Computed values

DFT (r2SCAN) gives a neutral Ti-site vacancy (VTi) (site 1 of 2) in Ti$_{4}$CrN$_{5}$ [R-3m, No. 166] (40-atom cell) a density of states within about 0.4 eV of the Fermi energy of 0.334 states/eV per atom, a spin polarization near the Fermi level of -14.62 %, a cell spin magnetic moment of 8.296 Bohr magnetons and a largest on-site spin moment of 2.498 Bohr magnetons.
PBEsol+DMFT predicts that HMnNiO$_{3}$ [Cmc2$_{1}$, No. 36] has a highest long-lived on-site d-electron moment in the paramagnetic (PM) phase of 3.902 Bohr magnetons and a largest instantaneous d-shell magnetic moment of 3.980 Bohr magnetons.
hybrid DFT (HSE06) gives Hf$_{2}$MnRh [P4/mmm, No. 123] (remark: doubtful: it includes the strain energy of another functional's geometry) an E$_{form}$ of -0.36 eV atom⁻¹.
DFT (PBEsol) gives a neutral Ga-on-Sc antisite (GaSc) (site 2 of 2) in Sc$_{3}$GaAl$_{2}$N$_{6}$ [P-3m1, No. 164] (48-atom cell, from the pure elements) a formation enthalpy of 3.82 eV.